Simulation summary

crystal & system & theory & remark & average ion-clamped dielectric constant ε$_{∞}$ \\
\hline
Ho-doped, O-deficient tetragonal HfO$_{2}$ (P42/nmc) with Ho on 12.5% of cation sites and compensating vacancies on 3.12% of O sites & zero stress, one Hf$_{28}$Ho$_{4}$O$_{62}$ special quasirandom structure (SQS) & DFT (LDA) & not checked against measurements; the tetragonal cell is distorted, and is tetragonal only on average; the cell is held, and may deform if free & 5.07 \\